## Au3VTe4 [P-43m]
GGA-PBEsol results
bulk elastic modulus: 29 GPa

## AuSnAs [P3m1, No. 156]
HSE12s results
bulk elastic modulus: 83 GPa

## Mg5S4Te [I-4m2]
GGA-PBEsol results
bulk elastic modulus: 53 GPa

## hafnium monosilicide [Fm-3m, No. 225]
PET-OMAD-S (machine-learned potential) results
bulk elastic modulus: 121 GPa

## ScSeF [C2/m, No. 12]
HSE06+D3(BJ) results
bulk elastic modulus: 82 GPa

## K₂CaCdP₂ [P-4m2, No. 115]
GGA-PBEsol results
bulk elastic modulus: 31 GPa

## NaBaHgAs [F-43m]
PET-OMAD-S (machine-learned potential) results
bulk elastic modulus: 32 GPa

## Sc3Ir2Ni [Cmmm]
MACE-MPA-0 (machine-learned potential) results
bulk elastic modulus: 144 GPa

## Hg3Mg4Se7 [R3]
GGA-PBEsol results
bulk elastic modulus: 49 GPa

## Hf₂ZrPd₃Zn₆ [Imm2, No. 44]
GGA-PBEsol results
bulk elastic modulus: 142 GPa

## CoPt₂NiSi₂ [R3m, No. 160]
GGA-PBEsol results
bulk elastic modulus: 209 GPa

## BaSrLa2Au4Sn4 [C2/m]
SevenNet-l3i5 (machine-learned potential) results
bulk elastic modulus: 52 GPa

## PdCuZn₂ [Pmmn, No. 59]
PET-OMat-S (machine-learned potential) results
bulk elastic modulus: 123 GPa

## TiZrTa₂Ge₂ [I4mm, No. 107]
GGA-PBEsol results
bulk elastic modulus: 159 GPa

## In₄GaP₄Sb [Imm2, No. 44]
GGA-PBEsol results
bulk elastic modulus: 63 GPa

## SrCaO₂ [R-3m, No. 166]
AM05 results
bulk elastic modulus: 101 GPa

## Sn₄O [Pm-3m, No. 221]
HSE results
bulk elastic modulus: 64 GPa

## Fr₂PIBr₄ [I4mm, No. 107]
PET-MAD-S 1.6 (machine-learned potential) results
bulk elastic modulus: 13 GPa

## KNaPbHgCl₆ [R3, No. 146]
PET-MAD-S 1.6 (machine-learned potential) results
bulk elastic modulus: 27 GPa

## NaAgCaPbCl₆ [R3, No. 146]
PET-OMat-S (machine-learned potential) results
bulk elastic modulus: 26 GPa

## BaCaPdO4 [P2/m]
DFT-LDA results
bulk elastic modulus: 104 GPa

## Ti₃Ru₂Ga [P4/mmm, No. 123]
GGA-PBEsol results
bulk elastic modulus: 185 GPa

## MgZn₄Se₅ [I-4m2, No. 119]
GGA-PBEsol results
bulk elastic modulus: 61 GPa

## Cd₂SnPbAs₄ [I-42m, No. 121]
GGA-PBEsol results
bulk elastic modulus: 52 GPa